DFT results

Formula & Space group & System & lab value & Theory & Formation energy [eV/atom] \\
\hline
cubic PbTiO3 & Pm-3m & - & PbTiO3 (distorted CaTiO3 type, P4mm): formation enthalpy = -286.5 kcal/mol (298 K) & r²SCAN & -2.51 \\
delafossite CuTaN2 & R-3m & no spin & - & r²SCAN & -0.70 \\
Na$_4$MoSe$_5$ & P1 & - & - & r²SCAN & -0.95 \\
NbMnC$_2$ & R-3m & - & - & r²SCAN & -0.17 \\
CuVMoI$_6$ & P4$_2$/m & - & - & r²SCAN+U+rVV10 & -0.46 \\
LiMgHfNbO$_6$ & R3 & - & - & r²SCAN & -3.09 \\
Cu$_5$ScO$_4$ & Pc & - & - & r²SCAN & -1.29 \\
MgWAg2 & P4/nmm & - & - & r²SCAN & -0.06 \\
InAlN$_2$ & Pna2$_1$ & no spin & - & r²SCAN+rVV10 & -0.90 \\
CrGe2P6 & P-1 & no spin & - & r²SCAN+rVV10 & -0.11 \\
CaSiAs$_2$S$_6$ & C2 & - & - & r²SCAN & -0.80 \\
MgAl$_2$SbAsSe$_4$ & P3m1 & - & - & vdW-DF3-opt2 & -0.74 \\
Hg$_4$PoTe$_3$ & I-42m & - & - & r²SCAN+rVV10 & -0.12 \\
Lu$_2$FeRuC$_2$ & Pmmm & - & - & r²SCAN & -0.30 \\
Be7Si2O11 & Pna21 & - & - & r²SCAN & -2.94 \\
ScSiBi$_4$ & P-1 & - & - & r²SCAN+rVV10 & -0.20 \\
Ca$_2$Au$_2$O$_3$ & Pmma & - & - & r²SCAN & -1.79 \\
HoTi$_2$Al & Cmcm & - & - & r²SCAN & -0.19 \\
KLiLa$_5$MoTc$_4$O$_{18}$ & P1 & - & - & HSE06 & -2.52 \\
SrMnGa$_2$O$_6$ & C2/c & - & - & r²SCAN+U & -2.34 \\
InSbSiSe$_5$ & P2$_1$/c & - & - & r²SCAN+rVV10 & -0.49 \\
CuMnRhO$_4$ & Imma & - & - & r²SCAN+rVV10 & -1.37 \\
La$_2$Zn$_2$BN$_3$ & Immm & - & - & r²SCAN & -1.12 \\
HfZr$_2$O$_6$ & R-3m & - & - & r²SCAN & -3.50 \\
Li4SeO5 & C2/c & - & - & r²SCAN & -1.73 \\
MgNiAl$_5$ & P4mm & - & - & r²SCAN & -0.13 \\
Sr$_2$NiGa$_5$Si & Cmcm & - & - & r²SCAN & -0.47 \\
orthorhombic perovskite LaVO$_3$ & - & - & - & HSE06 & -3.25 \\
CuMg$_3$SbF$_5$ & P2$_1$ & - & - & r²SCAN+rVV10 & -2.89 \\
Cs2LiNbSe4 & C2 & - & - & HSEsol & -1.26 \\
Na2ZnBe2O4 & Cm & - & - & r²SCAN & -2.04 \\
Fe2VO4 & Imma & - & - & r²SCAN+U & -1.94 \\